Compound; Case; Method; Cr 3d character of the excess-electron orbital in the relaxed anion [%]; F 2p character of the excess-electron orbital in the relaxed anion [%]; Added-electron orbital character not attributable to occupied free-atom shells (geometry-optimized anion) [%]; r_rms (added-electron orbital, anion at its optimized geometry) [Å]
gaseous CrF3; name: chromium trifluoride; ωB97M-V//ωB97X-D3(BJ); 69; 25; 5; 1.2